Computed values

gas-phase reaction CH3CH2SH + cyclo[CH2SiH2CH2SiH2] → CH3CH2SSiH2CH2SiH2CH3, second reactant: a molecular model of a carbosilane ring of two Si; surface modeled: a low-k organosilicate by CCSD(T)//ωB97X-D3(BJ) (remark: not checked against measurements) -> molar reaction enthalpy ΔrH at T = 298 K -137.3 kJ mol⁻¹
bare Al(111), adsorbed product of the step MoO2Cl* → MoO2* + Cl* (earlier: MoO2Cl2 dissociates at its bond to Cl), coverage 0.91 per nm² by r2SCAN on r2SCAN+rVV10 geometries (remark: the product may have lower forms) -> work function after adsorption 4.75 eV
amorphous SiO2 bearing 4.1 OH groups per square nanometer, C atom (in a molecule with no bond to the surface; bonded to H and 2 O) of intact adsorbed HCOOH, coverage 0.69 per nm² by r2SCAN ΔSCF on r2SCAN+rVV10 geometries (remark: not checked against measurements; one small patch, and a learned potential made the glass; the surface is metastable, as it has a lower form) -> initial-state part of the C 1s shift (relative to C bonded to H and 2 O in gaseous HCOOH) 0.94 eV
monoclinic gallium sesquioxide, Ge-on-Ga substitution, charge +1, on the Ga site with 4 O at 1.84 to 1.87 Å, atom: Ga with 4 O at 1.83 to 1.88 Å, 3.1 Å from the defect by PBEsol ΔSCF on r2SCAN geometries (remark: such values missed their lab check, which had only other elements) -> Ga 2p binding energy shift with respect to the corresponding site in the pristine bulk 0.49 eV, Ga 2p core-level binding energy shift relative to the average over Ga sites in the perfect crystal 0.56 eV